Calculated properties

BaCaCdSb2 (space group #36), uniaxial [100] strain of +1% / PBEsol (remark: doubtful: the gap is so narrow that the bands may be crossed or inverted) / calculated band gap: 0.1 eV